Formula, Symmetry, Case, Functional, Remark, Result
Co3Ni4Al7, P4mm, "Fe_Al (site 1 of 7), doped with 14.3% iron", DFT-r2SCAN, "doubtful: the cells may be in different spin or electronic states, so their differences needn't come from the stated change", average distance from the dopant site to its 8 nearest neighbors 2.478 angstrom; lattice volume change on a per-atom basis 0.218 %
CaIrFeGe2, I-4m2, "Zn_Fe, 1 out of 5", r2SCAN+rVV10, -, substitution energy E_sub -0.01 eV
Ba2Sn2Sb3, P-1, "neutral V_Sb (site 2 of 3), vs. pure elements, 28 atoms/cell", optB88-vdW, doubtful: it includes the strain energy of another functional's geometry, E_f -0.10 eV
Na2Li2RuO4, C2/m, "Pt_Li, 1 out of 6", DFT-PBEsol, not the ground state, calculated HOMO-LUMO energy gap ΔE_HL 0.039 eV